Simulation summary

Within EAM (force field), hexagonal ZrNiAgAl intermetallic (space group P-6m2) is found to have a lowest optical phonon frequency at Γ (imaginary shown as negative) of 75.71 cm-1.
Within vdW-DF-cx, Zr3PtGa5 (space group P-62m) is found to have a calculated Eg of 0.00 eV.
Within DFT-PBEsol, tetragonal PtAuAg2 intermetallic (space group P4mm) is found to have an elastic modulus C13 of 146.8 GPa, an elastic modulus C33 of 194.2 GPa, an elastic modulus C44 of 58.73 GPa, an intraband plasma frequency ωp (isotropic average) of 7.063 eV, an ωp (basal plane) of 7.338 eV and an intraband plasma energy for polarisation parallel to the c axis of 6.477 eV.
ReO3-type calcium hexafluorozirconate (+0.8% biaxial strain in the (001) plane) was studied in MACE-MPA-0 (machine-learned potential), where its energy relative to the unstrained structure equals 1.081 meV/atom and its average of the two in-plane principal stresses (tension taken as positive) equals 1.046 GPa.
Within GAM, orthorhombic rubidium gold bromide Rb4AuBr3 (space group Cmmm) (on the lattice of Cs4AuBr3) (remark: without LO-TO splitting) is found to have a maximum zone-center phonon frequency (no LO-TO splitting) of 75 cm-1.
Within PET-OMAD-S (machine-learned potential), trigonal rubidium magnesium scandium chloride RbMgScCl6 (space group P312) (remark: without LO-TO splitting) is found to have a maximum zone-center phonon frequency (no LO-TO splitting) of 343 cm-1.
Within DFT (LDA), rhombohedral gallium scandium aluminum oxide Ga6ScAlO12 (space group R-3) (remark: doubtful: it includes the strain energy of another functional's geometry) is found to have an energy relative to the composition-weighted average of Ga3ScO6 and Ga3AlO6 in their R-3 forms of -6.817 meV/atom.
Within DFT-r2SCAN, Ti3Pt (space group Pm-3n) (+1.5% shear strain between [001] and [110]) is found to have a calculated Eg of 0.00 eV. As measured, unstrained Ti3Pt (A15, Pm-3n) has a band gap of 0 eV (a metal, no gap).
Within PET-MAD-S 1.6 (machine-learned potential), hexagonal KBC (space group P6_3/mmc) is found to have a volume per atom of 11.4 Å³ per atom.
Within DFT-PBEsol, Y3Mg2Al (space group P4/mmm) (remark: without LO-TO splitting) is found to have a maximum zone-center phonon frequency (no LO-TO splitting) of 234 cm-1.
rhombohedral NaAlHfPbO6 (space group R3) was studied in DFT-HSE06, where its formation energy equals -2.32 eV per atom.
hexagonal zirconium palladium silicide ZrPdSi (space group P-6m2) was studied in DFT-r2SCAN, where its formation energy equals -0.90 eV per atom.